Simulation summary

We ran PET-OMat-S+D3(BJ) (machine-learned potential) on Cu4CoSnSiS7 [P1] (remark: not the ground state) and found that its bulk modulus is 83 GPa.
When Zr7TaC4N4 [Pm] is calculated with MACE-MPA-0 (machine-learned potential), the arithmetic mean of the Voigt and Reuss shear moduli is 138.8 GPa, the Hill-averaged Young's modulus is 348.4 GPa and the isotropic Poisson ratio (VRH) is 0.255.
When a gallium dopant on a boron site (Ga_B) (7-fold site) in B4Ni [R-3m, No. 166] (substituted fraction x = 1/52) is calculated with PBEsol, the substitutional energy is 1.3 eV.
When the (11-20) surface of LaHfGe3 [P63/mmc] (12.8 Å film) is calculated with HSE06 (remark: doubtful: it includes the strain energy of another functional's geometry), the surface energy γ is 1.3 J/m^2.
We ran r2SCAN on CdMg3S3Se [Pmmm, No. 47] and found that its E_form is -1.4 eV per atom.
We ran HSE06@PBE on a (100) slab of ordered PbS0.25Te0.75 [C2/m, No. 12] (21.8 Å thick layer) and found that its ionisation energy is 5.3 eV.
We ran r2SCAN on In substituting for Al in Sc2Al [P63/mmc] (16.7% In) and found that its electronic density of states near the Fermi level (within about 0.4 eV) is 1.023 states/eV per atom.
We ran HISS+SOC on a (100) slab of double perovskite AgAuCl6Cs2 [I4/mmm, No. 139] (10.8 Å thick layer) and found that its EA is 4.7 eV.